Simulation summary

Ba<sub>4</sub>ZnScRuMoO<sub>12</sub> in Pmmn, #59 | HSE06+D3 | enthalpy of formation: -2.59 eV atom⁻¹